First-principles data

reaction Ni(Me-amd)2(g) + 7 CH3CH(CH3)OH(g) → Ni(s) + 7 CH3C(CH3)O(g) + 2 N2(g) + 8 CH4(g), Me-amd: N,N'-dimethylacetamidinate | rev-vdW-DF2 (remark: this method missed its lab check, putting depositions too far uphill) | ΔE_rxn (electronic) -1.93 eV | ΔG_rxn (200 °C, each gas at 1 bar) -9.53 eV | ΔG_rxn (300 °C, each gas at 1 bar) -10.89 eV | ΔG_rxn (400 °C, each gas at 1 bar) -12.24 eV
reaction Co(CO)₄(g) + 6 SiH₂I₂(g) → CoSi₂(s) + 4 SiHI₃(g) + 4 CO(g) + 4 H₂(g), per Co(CO)₄ consumed | rev-vdW-DF2 (remark: this method missed its lab check, putting depositions too far uphill) | ΔE_rxn (electronic) 0.52 eV | ΔG_rxn (200 °C, each gas at 1 bar) -2.34 eV | ΔG_rxn (300 °C, each gas at 1 bar) -2.87 eV | ΔG_rxn (400 °C, each gas at 1 bar) -3.41 eV
reaction WH2Cp2(g) + 10 H2O2(g) → W(s) + 10 CO2(g) + 16 H2(g) | r²SCAN+rVV10//rev-vdW-DF2 (remark: this method missed its lab check, putting depositions too far uphill) | ΔE_rxn (electronic) -26.67 eV | ΔG_rxn (200 °C, each gas at 1 bar) -37.90 eV | ΔG_rxn (300 °C, each gas at 1 bar) -39.65 eV | ΔG_rxn (400 °C, each gas at 1 bar) -41.43 eV
the reaction Rh(C2H4)2Cp(g) + 1/2 CH3OH(g) → Rh(s) + CpH(g) + 2 C2H4(g) + 1/2 HCHO(g) | optB88-vdW//rev-vdW-DF2 (remark: this method missed its lab check, putting depositions too far uphill) | ΔE_rxn (electronic) 0.80 eV | ΔG_rxn (200 °C, each gas at 1 bar) -0.86 eV | ΔG_rxn (300 °C, each gas at 1 bar) -1.17 eV | ΔG_rxn (400 °C, each gas at 1 bar) -1.47 eV